{"formula": "ZnInAsS", "sg": "R3m", "xc": "HSE03", "theoretical band gap [eV]": 0.74}
{"formula": "Mg4PdPtCu6", "sg": "R-3m", "case": "1 + 1 superlattice", "xc": "GGA-PBEsol", "electronic DOS in a window of about ±0.4 eV centered on the Fermi energy [states/eV per atom]": 0.322}
{"formula": "ordered Zn0.5Cd0.5SbP", "sg": "Pm, No. 6", "case": "superlattice with a 1 + 1 repeat", "xc": "PET-OMat-S (machine-learned potential)", "compression modulus [GPa]": 43}
{"formula": "ordered LiTa0.5Nb0.5FeSn", "sg": "P-4m2, No. 115", "case": "superlattice with a 1 + 1 repeat", "xc": "HLE16", "electron band mass [m_0]": 0.38}
{"formula": "ZrCrV4C2", "sg": "Amm2, No. 38", "case": "superlattice with a 1 + 1 repeat", "xc": "revTPSS", "electronic DOS in a window of about ±0.4 eV centered on the Fermi energy [states/eV per atom]": 0.733}
{"formula": "CrFeCoRu", "sg": "Pmm2, No. 25", "case": "superlattice with a 2 + 2 repeat", "xc": "GGA-PBEsol", "remark": "doubtful", "net magnetic moment μ [μ_B/atom]": 0.04}
{"formula": "CsAuS2", "sg": "P4/mbm, No. 127", "xc": "HSE", "theoretical band gap [eV]": 2.13}
{"formula": "ScAlTe2", "sg": "P-6m2, No. 187", "case": "superlattice with a 2 + 2 repeat", "xc": "r2SCAN+D3(BJ)-ATM", "electronic DOS in a window of about ±0.4 eV centered on the Fermi energy [states/eV per atom]": 0.483}